First-principles data

crystal & symmetry & case & theory & result \\
\hline
ordered MoS$_{1.5}$Te$_{0.5}$ & P3m1 & neutral S monovacancy (site 3 of 3), 24-atom supercell & r²SCANh & calculated largest energy gap near the Fermi level 0.262 eV; calculated occupied-unoccupied gap 0.262 eV \\
RuNiSi & P$\bar{6}$2m & (10$\bar{1}$0) surface plane, film 17.3 angstroms in thickness & DFT-LDA & DOS within ~0.2 eV of E$_{F}$ 1.093 states/eV per atom \\
WMoTe4 & Cm & sheet, 1 layer & rVV10 & cleaving energy 0.44 J/m² \\
W$_{2}$MoGe$_{2}$Si$_{4}$ & Cm & Ga on the Ge site (next to 1 Mo, 5 Si and 4 W), substitution level 1/6 & GGA-PBE & DOS within ~0.4 eV of E$_{F}$ 0.196 states/eV per atom \\